Relaxed structures from a DFT study of these cases:
- N on O's site with added H near the interface of amorphous Al2O3 on ZnO(11-20)
- N on O's site near the interface of amorphous Al2O3 on ZnO(11-20)

They can include metastable forms and reference structures, such as a clean host or a free molecule. Learned potentials proposed many of the starting structures, and made any amorphous part.

A periodic cell (Al50HNO138Zn64, charge +2), relaxed in r2SCAN:
254
Lattice="11.2082 0 0 0 10.4233 0 0 0 24.4161" pbc="T T T"
Zn 7.513 2.689 0.27
O 3.929 7.176 0.519
O 9.665 1.762 0.594
Zn 3.817 5.176 0.604
O 7.559 10.065 0.598
Zn 9.55 10.223 0.581
Zn 1.862 2.632 0.795
O 1.861 4.628 0.758
O 7.56 4.589 0.759
O 9.461 7.287 0.846
Zn 1.974 7.918 0.754
Zn 7.632 7.946 0.803
O 2 9.814 0.846
Zn 3.744 0.088 0.925
O 3.778 2.095 0.856
Zn 9.314 5.261 0.933
O 6.715 2.095 2.205
Zn 4.815 7.825 2.235
Zn 6.727 0.141 2.3
Zn 10.343 2.547 2.257
O 4.726 4.67 2.285
Zn 6.622 5.235 2.268
O 4.878 9.814 2.342
O 10.378 9.793 2.344
O 1.032 1.981 2.397
Zn 4.872 2.703 2.395
O 10.405 4.54 2.383
O 1.115 7.201 2.436
O 6.677 7.223 2.357
Zn 10.473 7.834 2.423
Zn 1.027 10.419 2.367
Zn 1.035 5.248 2.458
Zn 7.615 2.656 3.844
Zn 3.915 0.002 3.949
Zn 9.475 0.019 3.945
O 9.473 1.993 3.941
O 7.577 4.63 3.925
Zn 3.865 5.254 3.944
O 3.91 7.23 3.902
O 7.609 9.822 3.92
O 3.906 1.985 3.958
Zn 2.027 2.593 3.979
O 2.021 4.573 4.005
Zn 9.458 5.194 3.992
O 9.475 7.177 3.996
Zn 7.617 7.837 3.959
Zn 2.042 7.852 4.019
O 2.041 9.824 3.992
Zn 6.711 0.025 5.549
O 6.717 1.997 5.511
Zn 10.443 2.599 5.543
O 4.823 4.593 5.546
Zn 6.682 5.25 5.54
Zn 4.826 7.816 5.54
O 10.448 9.776 5.545
O 1.1 1.969 5.609
Zn 4.847 2.616 5.561
O 10.424 4.575 5.595
Zn 1.085 5.197 5.617
O 1.094 7.178 5.617
O 6.7 7.227 5.603
Zn 10.432 7.791 5.589
O 4.851 9.796 5.578
Zn 1.101 10.42 5.592
Zn 3.858 0.002 7.12
Zn 7.695 2.649 7.076
O 7.648 4.606 7.13
O 3.876 7.142 7.14
O 9.533 1.942 7.187
O 3.925 1.956 7.186
Zn 2.037 2.574 7.231
O 2.019 4.547 7.225
Zn 3.879 5.155 7.169
Zn 9.527 5.201 7.232
O 9.5 7.183 7.217
Zn 2.011 7.785 7.243
Zn 7.633 7.81 7.228
O 2.016 9.769 7.223
O 7.684 9.81 7.162
Zn 9.605 10.388 7.176
O 6.796 2.024 8.748
Zn 10.47 2.534 8.824
Zn 4.89 2.57 8.783
O 10.441 4.513 8.834
O 4.841 4.552 8.795
Zn 6.72 5.156 8.76
O 6.701 7.146 8.846
Zn 4.79 7.568 8.79
Zn 10.447 7.763 8.837
O 4.619 9.617 8.828
Zn 1.064 10.384 8.846
Zn 7.329 0.208 8.853
O 1.143 1.934 8.867
Zn 1.101 5.138 8.867
O 1.103 7.125 8.867
O 10.41 9.744 8.862
H 5.529 9.76 9.133
O 7.666 4.517 10.326
O 9.588 1.828 10.444
O 3.984 1.933 10.39
Zn 7.749 2.566 10.433
Zn 3.896 5.085 10.447
O 3.905 7.068 10.437
O 9.523 7.071 10.417
O 1.948 9.687 10.432
N 7.636 9.669 10.418
Zn 2.093 2.546 10.499
O 2.023 4.522 10.48
Zn 9.55 5.081 10.511
Zn 2.043 7.722 10.486
Zn 7.647 7.718 10.499
Zn 3.726 10.416 10.481
Zn 9.529 10.232 10.625
O 4.87 9.707 11.884
O 6.8 1.791 12.034
Zn 10.649 2.357 12.026
Zn 6.807 5.075 12.025
Zn 4.85 7.71 12.049
O 1.321 1.767 12.149
Zn 4.902 2.478 12.079
O 10.53 4.333 12.074
O 4.913 4.489 12.069
Zn 10.445 7.581 12.094
Zn 1.154 5.074 12.236
O 6.704 7.047 12.245
O 1.202 7.131 12.244
O 10.517 9.562 12.229
Zn 1.158 10.228 12.216
Zn 6.751 10.168 12.19
O 8.026 4.091 13.1
O 9.2 6.471 13.184
O 8.091 9.219 13.185
O 2.667 9.378 13.205
O 9.32 1.506 13.413
O 3.743 1.587 13.371
Al 7.776 2.418 13.428
O 2.486 4.153 13.354
O 3.752 6.761 13.4
Al 4.137 10.306 13.515
Al 4.016 5.005 13.579
Al 7.843 7.521 13.594
Al 2.282 7.725 13.59
Al 9.668 4.799 13.654
Al 2.195 2.397 13.775
Al 9.604 9.913 13.927
O 0.566 2.87 14.348
O 5.662 9.998 14.286
O 0.2 5.531 14.357
O 11.127 0.241 14.607
O 6.791 1.999 14.812
O 4.92 4.214 14.847
O 9.916 8.303 14.846
Al 10.401 1.929 14.852
O 9.509 3.686 15.087
O 1.361 8.104 15.097
Al 11.142 7.055 15.177
Al 1.262 4.332 15.321
O 7.488 7.308 15.332
Al 6.82 0.274 15.372
O 8.572 10.391 15.505
O 2.484 0.334 15.691
O 2.518 2.965 15.743
O 2.716 5.531 15.709
Al 1.016 9.846 15.725
Al 6.164 3.221 15.948
Al 3.776 4.144 16.25
O 6.871 4.854 16.252
O 4.947 7.729 16.306
Al 8.944 7.754 16.294
Al 6.263 6.513 16.435
O 10.148 1.801 16.614
O 10.287 6.627 16.654
Al 9.957 3.555 16.801
Al 3.177 1.495 16.856
O 4.653 2.679 16.921
O 0.357 4.344 16.898
O 6.312 0.067 17.03
Al 3.42 6.744 16.973
Al 9.456 0.168 17.096
O 11.109 9.729 17.213
O 7.278 2.739 17.349
O 4.559 5.385 17.443
Al 5.014 9.118 17.631
O 1.719 6.828 17.733
O 8.705 8.801 17.671
O 3.934 0.066 17.864
Al 7.426 4.576 17.914
Al 0.178 5.909 18
O 7.201 6.599 17.988
Al 7.006 1.251 18.218
O 9.189 4.43 18.161
O 2.138 1.608 18.409
O 3.883 7.879 18.415
O 8.661 0.735 18.62
O 2.773 4.169 18.844
Al 7.585 8.1 18.874
Al 11.112 9.042 18.873
Al 4.498 4.512 19.026
Al 1.315 3.058 19.089
O 10.683 7.319 19.129
O 6.142 9.122 19.136
Al 2.823 0.163 19.203
O 6.255 4.185 19.224
Al 2.361 7.667 19.156
O 1.636 9.259 19.32
O 10.855 2.394 19.368
O 0.39 4.761 19.427
Al 9.964 3.955 19.757
O 6.273 1.484 19.907
Al 9.67 1.268 20.085
O 10.382 9.96 20.204
O 8.634 2.785 20.331
Al 5.716 10.269 20.445
Al 6.953 3.139 20.507
O 2.172 6.657 20.497
O 8.145 7.734 20.502
Al 9.794 6.967 20.639
Al 2.304 4.818 20.658
O 3.91 10.322 20.664
O 4.175 4.744 20.773
O 1.773 3.042 20.86
O 9.463 5.24 20.913
O 6.86 4.39 21.801
O 11.016 7.624 21.782
O 6.631 9.661 21.838
O 1.369 0.184 22.047
O 10.123 1.192 21.986
Al 10.869 9.95 21.968
Al 5.264 5.093 22.095
O 5.441 6.855 22.146
Al 7.089 7.792 22.112
Al 1.642 1.991 22.207
Al 1.591 7.093 22.151
Al 3.126 10.126 22.338
O 1.819 5.271 22.364
Al 8.615 4.953 22.489
O 2.911 8.285 22.551
O 3.289 1.592 22.738
O 8.45 6.789 22.805
O 8.743 3.311 23.129
Al 10.106 2.289 23.374
Al 4.562 7.932 23.404
O 0.661 2.809 23.499
O 4.623 4.185 23.506
O 10.164 9.227 23.452
O 6.118 1.581 23.65
O 10.283 5.307 23.602
Al 10.216 7.362 23.551
O 4.503 9.822 23.579
Al 6.35 10.17 23.603
Al 4.549 2.409 23.675
Al 0.83 5.052 23.764
O 6.376 8.261 23.814
O 0.858 6.974 23.927

A periodic cell (Al50HNO138Zn64, charge +2), relaxed in r2SCAN:
254
Lattice="11.2082 0 0 0 10.4233 0 0 0 24.4161" pbc="T T T"
Zn 7.52 2.686 0.269
O 3.925 7.177 0.519
O 9.64 1.76 0.591
Zn 3.811 5.178 0.616
O 7.558 10.068 0.594
Zn 9.543 10.222 0.584
Zn 1.854 2.636 0.794
O 1.856 4.635 0.765
O 7.557 4.588 0.755
O 9.457 7.29 0.848
Zn 1.976 7.919 0.762
Zn 7.627 7.95 0.812
O 1.992 9.815 0.832
Zn 3.735 0.092 0.919
O 3.769 2.096 0.853
Zn 9.306 5.266 0.936
O 6.703 2.092 2.196
Zn 4.811 7.817 2.242
Zn 6.712 0.138 2.286
Zn 10.327 2.539 2.252
O 4.72 4.664 2.29
Zn 6.616 5.221 2.269
O 6.668 7.206 2.349
O 4.864 9.805 2.325
O 10.37 9.785 2.339
O 1.015 1.974 2.384
Zn 4.864 2.698 2.394
O 10.396 4.533 2.376
O 1.11 7.195 2.429
Zn 10.467 7.829 2.428
Zn 1.012 10.416 2.351
Zn 1.023 5.243 2.465
Zn 7.598 2.633 3.848
O 3.886 1.975 3.941
O 9.451 1.967 3.919
O 7.57 4.605 3.916
O 3.898 7.214 3.897
O 7.601 9.791 3.871
Zn 3.888 10.416 3.928
Zn 2.011 2.583 3.963
O 2.012 4.559 3.998
Zn 3.857 5.24 3.953
Zn 9.447 5.175 3.992
O 9.473 7.156 3.991
Zn 2.037 7.843 4.015
Zn 7.612 7.809 3.956
O 2.017 9.812 3.969
Zn 9.461 10.416 3.95
O 6.69 1.959 5.491
Zn 10.407 2.562 5.529
O 4.804 4.57 5.548
Zn 6.671 5.191 5.546
Zn 4.828 7.794 5.538
O 4.83 9.769 5.518
Zn 6.692 10.405 5.498
O 1.067 1.945 5.57
Zn 4.828 2.593 5.554
O 10.417 4.539 5.58
Zn 1.069 5.178 5.609
O 1.089 7.157 5.604
O 6.687 7.164 5.575
Zn 10.424 7.776 5.591
O 10.416 9.755 5.553
Zn 1.063 10.396 5.573
Zn 7.636 2.539 7.118
O 7.629 4.516 7.125
O 7.645 9.721 7.066
Zn 3.881 10.38 7.117
O 3.886 1.932 7.151
O 9.497 1.893 7.153
Zn 2.024 2.565 7.164
O 2.025 4.537 7.203
Zn 9.494 5.136 7.215
Zn 3.89 5.167 7.19
O 3.913 7.142 7.161
O 9.497 7.117 7.198
Zn 7.628 7.747 7.2
Zn 2.044 7.753 7.215
O 2.026 9.732 7.157
Zn 9.503 10.337 7.204
O 6.708 1.878 8.727
O 4.848 9.729 8.671
Zn 6.721 10.313 8.71
O 1.112 1.894 8.783
Zn 4.855 2.513 8.763
Zn 10.439 2.491 8.761
O 4.83 4.488 8.783
O 10.444 4.462 8.805
Zn 1.091 5.121 8.837
Zn 6.7 5.099 8.756
O 1.12 7.103 8.838
O 6.723 7.071 8.831
Zn 10.454 7.705 8.804
Zn 4.869 7.757 8.787
O 10.486 9.689 8.798
Zn 1.131 10.343 8.791
N 7.776 9.613 10.175
Zn 2.107 2.534 10.339
O 7.656 4.389 10.298
O 9.534 1.781 10.376
O 3.967 1.893 10.405
Zn 7.646 2.402 10.364
O 2.022 4.51 10.448
Zn 3.912 5.071 10.423
O 3.94 7.035 10.362
O 9.569 6.994 10.402
Zn 2.111 7.718 10.412
O 2.075 9.691 10.369
Zn 3.953 10.322 10.367
Zn 9.52 5.014 10.47
Zn 7.693 7.686 10.457
Zn 9.614 10.214 10.496
H 7.286 10.014 10.966
O 5.156 9.492 11.573
Zn 10.535 2.364 11.931
O 1.214 1.782 11.97
Zn 6.812 5.028 11.974
Zn 10.474 7.601 12.037
Zn 4.904 7.656 11.994
O 6.758 1.777 12.101
Zn 4.858 2.44 12.094
O 10.541 4.33 12.058
O 4.913 4.47 12.074
Zn 1.222 10.204 12.094
Zn 1.145 5.15 12.174
O 6.779 6.994 12.22
O 1.246 7.19 12.207
O 10.524 9.591 12.18
Zn 6.391 10.265 12.737
O 8.053 4.119 13.101
O 9.275 6.519 13.213
O 8.022 9.281 13.2
O 2.729 9.442 13.204
O 2.484 4.213 13.28
O 9.335 1.521 13.411
O 3.597 1.664 13.416
Al 7.787 2.447 13.428
Al 2.057 2.505 13.393
O 3.793 6.777 13.378
Al 2.339 7.767 13.546
Al 9.698 4.822 13.637
Al 4.027 5.017 13.586
Al 7.877 7.544 13.553
Al 9.592 9.964 13.887
Al 3.699 0.102 14.22
O 0.241 5.525 14.341
O 0.652 2.864 14.361
O 5.417 10.18 14.481
O 11.153 0.278 14.591
O 6.83 2.023 14.835
Al 10.44 1.967 14.837
O 9.97 8.378 14.812
O 4.904 4.185 14.857
O 9.552 3.688 15.057
Al 11.156 7.069 15.114
O 1.393 8.126 15.06
O 7.531 7.368 15.313
Al 1.29 4.322 15.376
Al 6.794 0.328 15.457
O 8.55 10.396 15.525
O 2.595 0.286 15.663
O 2.757 5.544 15.672
Al 1.002 9.835 15.699
Al 6.177 3.254 15.948
O 2.446 3.027 16.061
O 6.865 4.898 16.248
Al 3.787 4.146 16.29
O 4.971 7.746 16.325
Al 8.994 7.853 16.252
Al 6.325 6.577 16.412
O 10.157 1.827 16.597
O 10.307 6.697 16.614
Al 9.928 3.58 16.794
O 4.704 2.656 16.916
O 0.3 4.402 16.883
Al 3.177 1.571 16.952
Al 3.436 6.739 16.974
O 6.322 0.099 17.108
Al 9.464 0.21 17.1
O 11.139 9.764 17.2
O 7.306 2.786 17.35
O 4.533 5.371 17.481
O 1.728 6.819 17.718
O 8.738 8.828 17.683
Al 5.016 9.121 17.68
O 3.912 0.065 17.872
Al 7.414 4.63 17.925
Al 0.162 5.929 17.977
O 7.197 6.626 17.997
Al 7.026 1.312 18.248
O 9.178 4.472 18.159
O 3.878 7.879 18.424
O 2.132 1.591 18.481
O 8.675 0.769 18.624
O 2.781 4.161 18.914
Al 7.606 8.12 18.88
Al 11.11 9.052 18.863
Al 1.312 3.072 19.123
Al 4.498 4.535 19.072
O 10.685 7.329 19.117
Al 2.823 0.139 19.238
O 6.258 4.203 19.241
Al 2.352 7.646 19.153
O 6.147 9.116 19.165
O 1.633 9.241 19.323
O 10.851 2.411 19.361
O 0.381 4.776 19.409
Al 9.964 3.977 19.747
O 6.281 1.506 19.929
Al 9.68 1.287 20.095
O 10.388 9.972 20.193
O 8.639 2.805 20.329
Al 6.963 3.165 20.53
O 2.174 6.65 20.505
O 8.162 7.75 20.506
Al 5.733 10.281 20.462
Al 9.807 6.978 20.637
Al 2.321 4.816 20.698
O 3.925 10.315 20.677
O 4.188 4.749 20.817
O 1.738 3.06 20.899
O 9.473 5.255 20.916
O 6.874 4.412 21.819
O 11.026 7.649 21.777
O 6.65 9.672 21.848
O 1.375 0.177 22.04
O 10.13 1.193 21.982
Al 10.871 9.941 21.961
Al 5.281 5.106 22.129
O 5.45 6.866 22.149
Al 7.098 7.803 22.118
Al 1.633 1.983 22.224
Al 1.596 7.106 22.156
Al 3.131 10.127 22.346
O 1.831 5.287 22.391
Al 8.634 4.963 22.497
O 2.917 8.289 22.555
O 3.289 1.594 22.737
O 8.459 6.801 22.808
O 8.754 3.316 23.123
Al 10.104 2.285 23.376
Al 4.567 7.937 23.41
O 10.158 9.236 23.45
O 0.657 2.786 23.519
O 4.633 4.188 23.527
O 6.118 1.586 23.646
O 10.284 5.319 23.605
Al 10.21 7.376 23.555
O 4.508 9.826 23.58
Al 6.354 10.175 23.609
Al 4.548 2.412 23.679
Al 0.829 5.081 23.782
O 6.377 8.264 23.818
O 0.851 6.993 23.929

A periodic cell (Al50HNO138Zn64, charge +3, net moment 1 μB), relaxed in r2SCAN:
254
Lattice="11.2082 0 0 0 10.4233 0 0 0 24.4161" pbc="T T T"
Zn 7.542 2.564 0.336
O 3.926 7.178 0.522
O 9.617 1.774 0.606
Zn 3.817 5.179 0.614
O 7.558 10.076 0.602
Zn 9.548 10.222 0.598
Zn 1.867 2.639 0.814
O 1.869 4.637 0.78
Zn 1.979 7.916 0.773
Zn 7.636 7.958 0.816
Zn 3.741 0.09 0.919
O 3.778 2.091 0.85
O 7.632 4.48 0.879
Zn 9.357 5.258 0.943
O 9.459 7.278 0.853
O 1.999 9.811 0.859
O 6.702 2.071 2.224
Zn 4.811 7.818 2.245
Zn 6.708 0.115 2.314
Zn 10.34 2.541 2.274
O 4.738 4.664 2.287
Zn 6.614 5.237 2.299
O 6.675 7.206 2.349
O 4.859 9.804 2.335
O 10.37 9.791 2.35
O 1.022 1.974 2.397
Zn 4.864 2.692 2.4
O 10.417 4.535 2.395
O 1.116 7.203 2.443
Zn 10.471 7.833 2.436
Zn 1.017 10.415 2.376
Zn 1.043 5.251 2.481
O 3.894 1.979 3.949
O 9.462 1.976 3.936
Zn 7.605 2.623 3.866
O 7.583 4.608 3.908
O 3.905 7.218 3.903
O 7.602 9.797 3.905
Zn 3.896 10.42 3.95
Zn 9.466 0.001 3.969
Zn 2.019 2.587 3.979
O 2.027 4.565 4.012
Zn 3.867 5.244 3.954
Zn 9.466 5.185 4.007
O 9.48 7.163 4.002
Zn 2.042 7.849 4.031
Zn 7.621 7.819 3.963
O 2.022 9.818 3.992
O 6.703 1.968 5.508
Zn 10.422 2.58 5.545
O 4.824 4.581 5.547
Zn 6.685 5.212 5.549
Zn 4.832 7.809 5.541
O 4.836 9.784 5.549
Zn 6.704 10.411 5.544
O 1.079 1.957 5.586
Zn 4.84 2.601 5.557
O 10.428 4.558 5.591
Zn 1.082 5.192 5.621
O 1.093 7.171 5.621
O 6.695 7.183 5.584
Zn 10.428 7.791 5.607
O 10.412 9.771 5.579
Zn 1.063 10.408 5.595
Zn 7.662 2.568 7.116
O 7.65 4.543 7.117
Zn 3.872 10.395 7.14
O 3.907 1.946 7.158
O 9.516 1.922 7.172
Zn 2.04 2.578 7.178
O 2.04 4.551 7.211
Zn 3.897 5.191 7.179
Zn 9.514 5.172 7.229
O 3.911 7.166 7.165
O 9.503 7.153 7.225
Zn 2.041 7.777 7.235
Zn 7.63 7.778 7.208
O 2.019 9.754 7.186
O 7.624 9.765 7.162
Zn 9.508 10.372 7.227
O 6.725 1.96 8.745
Zn 6.716 5.132 8.742
O 4.816 9.736 8.73
Zn 6.622 0.012 8.768
O 1.142 1.917 8.802
Zn 10.478 2.523 8.771
Zn 4.859 2.587 8.752
O 10.47 4.496 8.809
O 4.837 4.552 8.788
Zn 1.119 5.145 8.85
O 6.724 7.099 8.836
Zn 10.475 7.737 8.832
Zn 4.87 7.755 8.782
Zn 1.106 10.363 8.821
O 1.135 7.126 8.865
O 10.452 9.725 8.856
H 8.296 9.347 9.331
N 7.794 9.597 10.191
Zn 7.726 2.507 10.341
O 7.684 4.48 10.301
Zn 3.895 10.374 10.344
O 9.589 1.846 10.403
O 3.996 1.933 10.381
Zn 2.131 2.571 10.361
Zn 3.934 5.134 10.439
O 9.577 7.028 10.428
O 3.972 7.114 10.412
O 2.059 9.697 10.39
O 2.054 4.547 10.463
Zn 9.568 5.046 10.479
Zn 7.673 7.611 10.505
Zn 2.105 7.729 10.46
Zn 9.655 10.305 10.626
O 4.989 9.719 11.855
O 1.274 1.774 11.985
O 6.837 1.785 12.01
Zn 10.607 2.385 11.971
Zn 4.935 2.485 12.043
Zn 6.839 5.042 12.002
Zn 4.905 7.716 12.041
Zn 6.899 10.18 11.959
O 10.559 4.344 12.065
O 4.943 4.497 12.069
Zn 10.481 7.598 12.074
Zn 1.241 10.204 12.139
Zn 1.174 5.13 12.21
O 6.751 7.026 12.248
O 1.249 7.173 12.247
O 10.574 9.587 12.223
O 8.06 4.087 13.104
O 8.114 9.247 13.145
O 9.262 6.504 13.236
O 2.704 9.421 13.247
O 3.705 1.58 13.321
O 2.527 4.163 13.288
O 9.365 1.496 13.416
Al 2.154 2.434 13.428
Al 7.801 2.403 13.414
O 3.798 6.775 13.392
Al 4.224 10.311 13.42
Al 9.695 4.804 13.639
Al 4.044 5.013 13.587
Al 7.874 7.552 13.576
Al 2.337 7.751 13.598
Al 9.624 9.947 13.904
O 0.693 2.817 14.345
O 0.251 5.493 14.338
O 5.547 9.968 14.44
O 11.184 0.256 14.624
Al 10.469 1.946 14.848
O 6.814 1.985 14.801
O 4.916 4.16 14.848
O 10.007 8.365 14.844
O 9.581 3.661 15.051
Al 11.152 7.019 15.131
O 1.392 8.078 15.115
O 7.545 7.358 15.327
Al 6.79 0.258 15.379
Al 1.296 4.296 15.355
O 8.559 10.36 15.517
O 2.761 5.531 15.659
Al 0.898 9.734 15.772
Al 6.186 3.217 15.931
O 2.397 0.295 15.984
O 2.479 3.013 16.011
O 6.866 4.87 16.235
Al 3.81 4.159 16.276
O 4.976 7.701 16.315
Al 8.999 7.843 16.271
Al 6.334 6.55 16.408
O 10.154 1.8 16.605
O 10.291 6.656 16.624
Al 9.936 3.555 16.792
O 0.316 4.369 16.875
Al 3.167 1.641 16.988
O 4.703 2.687 16.968
Al 3.427 6.733 16.965
O 6.296 0.092 17.067
Al 9.425 0.196 17.108
O 11.053 9.713 17.246
O 7.31 2.758 17.33
O 4.522 5.37 17.485
Al 5.022 9.1 17.597
O 1.716 6.789 17.717
O 8.683 8.803 17.695
O 3.837 0.028 17.755
Al 7.41 4.601 17.914
Al 0.155 5.899 17.976
O 7.182 6.581 18.007
Al 7.006 1.287 18.221
O 9.173 4.435 18.155
O 3.84 7.914 18.383
O 2.183 1.624 18.55
O 8.653 0.756 18.636
O 2.766 4.173 18.934
Al 7.569 8.081 18.883
Al 11.068 9.033 18.904
Al 4.495 4.506 19.058
O 10.668 7.31 19.126
Al 2.332 7.633 19.14
O 6.114 9.103 19.132
Al 2.797 0.11 19.215
Al 1.303 3.081 19.166
O 6.254 4.173 19.229
O 1.602 9.23 19.319
O 10.85 2.386 19.387
O 0.355 4.759 19.403
Al 9.952 3.956 19.745
O 6.263 1.484 19.909
Al 9.661 1.273 20.107
O 10.361 9.961 20.234
O 8.628 2.789 20.356
Al 5.73 10.256 20.444
Al 6.945 3.141 20.517
O 2.173 6.648 20.506
O 8.139 7.724 20.513
Al 9.795 6.96 20.638
O 3.917 10.298 20.634
Al 2.35 4.822 20.719
O 4.205 4.735 20.813
O 1.723 3.09 20.936
O 9.463 5.238 20.91
O 6.875 4.396 21.81
O 11.012 7.609 21.791
O 6.638 9.655 21.839
O 1.373 0.186 22.05
O 10.115 1.207 22.011
Al 10.864 9.967 21.989
Al 5.285 5.097 22.128
Al 7.091 7.789 22.121
Al 1.645 1.989 22.24
O 5.447 6.857 22.161
Al 1.596 7.107 22.157
Al 3.136 10.127 22.327
O 1.87 5.3 22.415
Al 8.618 4.958 22.467
O 2.914 8.294 22.55
O 3.309 1.591 22.721
O 8.444 6.774 22.825
O 8.737 3.334 23.159
Al 10.111 2.304 23.396
Al 4.561 7.935 23.411
O 0.666 2.777 23.544
O 4.655 4.184 23.536
O 10.161 9.231 23.462
O 10.299 5.298 23.615
Al 10.216 7.369 23.557
O 4.507 9.823 23.574
Al 6.353 10.165 23.604
O 6.129 1.573 23.65
Al 4.561 2.407 23.677
Al 0.851 5.09 23.794
O 6.381 8.263 23.824
O 0.853 6.995 23.941
